Formula & Space group & Functional & Remark & Net moment [μB per atom] \\
\hline
KYGe$_{2}$O$_{6}$ & No. 15 & HSE06 hybrid DFT & - & 0.00 \\
BaCuBi & No. 194 & r²SCAN+rVV10 & - & 0.00 \\
NiPdSi$_{2}$ & No. 11 & r2SCAN meta-GGA & - & 0.00 \\
GdSbTe$_{3}$ & No. 160 & r²SCAN+rVV10 & the magnetic order is undecided & 0.00 \\
KNbSi2O7 & P4bm & HSE06 hybrid DFT & - & 0.00 \\
Mn2Pd4InSb & R-3m & r2SCAN meta-GGA & - & 1.11 \\
Ge3Te4 & C2/m & HSEsol & - & 0.00 \\
Hg2CdTe2Se & P3m1 & r²SCANh & - & 0.00 \\
AgSn$_{2}$Te$_{3}$ & No. 164 & r2SCAN meta-GGA & - & 0.00 \\
Zr$_{2}$Ag & No. 139 & r2SCAN meta-GGA & - & 0.00 \\
BaSbTe$_{3}$ & No. 19 & r2SCAN meta-GGA & - & 0.00 \\
CaTi$_{3}$Bi$_{4}$ & No. 69 & r2SCAN meta-GGA & - & 0.00 \\